Computed values

C10H22Cl2CuN2 [C2] was studied in r2SCAN+rVV10, where its stiffness coefficient c44 equals 0.1 GPa, its stiffness coefficient c55 equals 10.5 GPa, its stiffness coefficient c66 equals 3.6 GPa, its stiffness coefficient c15 equals 3.3 GPa, its stiffness coefficient c25 equals -2.7 GPa and its stiffness coefficient c35 equals 1.9 GPa. Within r2SCAN+rVV10, Sr2GaSnN [P2_1/m] is found to have a stiffness coefficient c46 of 4.0 GPa. SrY5Mg6 [Immm] was studied in r²SCAN, where its stiffness coefficient c11 equals 84.6 GPa, its stiffness coefficient c12 equals 31.6 GPa, its stiffness coefficient c13 equals 2.1 GPa, its stiffness coefficient c22 equals 53.9 GPa, its stiffness coefficient c23 equals 33.5 GPa and its stiffness coefficient c33 equals 80.5 GPa. Hf4MoS [C2/m] was studied in r²SCAN, where its stiffness coefficient c11 equals 212 GPa, its stiffness coefficient c12 equals 99.5 GPa, its stiffness coefficient c13 equals 90.4 GPa, its stiffness coefficient c22 equals 238 GPa, its stiffness coefficient c23 equals 80.2 GPa and its stiffness coefficient c33 equals 201 GPa. HgIn6Te4 [P-1] was studied in r2SCAN+rVV10, where its stiffness coefficient c45 equals 2.5 GPa, its stiffness coefficient c46 equals 1.9 GPa and its stiffness coefficient c56 equals -1.1 GPa. Within r²SCAN, Ti3Ni2Rh2As4 [Pm] is found to have a stiffness coefficient c46 of 1.0 GPa. Within r²SCAN, FeIr2Al3 [P4/mmm] is found to have a stiffness coefficient c11 of 427 GPa, a stiffness coefficient c12 of 135 GPa, a stiffness coefficient c13 of 142 GPa, a stiffness coefficient c33 of 415 GPa, a stiffness coefficient c44 of 148 GPa and a stiffness coefficient c66 of 150 GPa. Within r²SCAN, AgSbF6 [Fm-3m] is found to have a stiffness coefficient c11 of 62.8 GPa, a stiffness coefficient c12 of 15.3 GPa and a stiffness coefficient c44 of 1.1 GPa.